First-principles data

| formula | symmetry | case | theory | remark | result |
|---|---|---|---|---|---|
| 3C-silicon carbide | F-43m | hafnium on the silicon site, electrically neutral | DFT-HSE06 | from a small supercell, whose images affect the defect strongly | hafnium–carbon distance for the 4 closest carbon neighbors 2.08 Å; Hf–C bond-stretching force constant (4 nearest C neighbours) 15.9 eV/Å² |
| the reaction Si(CH3)(N(C(CH3)(NCH3))(CH3))* → SiN(C(CH3)(NCH3))(CH3)* + CH3* on Cu(111) | - | - | r2SCAN+rVV10//rev-vdW-DF2 | the same calculation in rev-vdW-DF2 missed its lab check | transition-state energy relative to the adsorbed reactant 1.43 eV |
| Ir(acac)3 adsorbed on Si-terminated IrSi(011) (axes b < a < c) | - | acac: acetylacetonate | optB88-vdW//rev-vdW-DF2 | the same calculation in rev-vdW-DF2 missed its lab check on binding energies | harmonic-oscillator adsorption free energy at 10 Pa, 200 °C -0.41 eV; harmonic-oscillator adsorption free energy at 10 Pa, 300 °C -0.05 eV; harmonic-oscillator adsorption free energy at 10 Pa, 400 °C 0.30 eV |
| gas-phase reaction SeCl(SH) → SeCl + SH | - | - | r2SCAN-D4//PBE0-D3(BJ) | not checked against measurements | bond dissociation enthalpy, ΔH_298 239.4 kJ mol⁻¹ |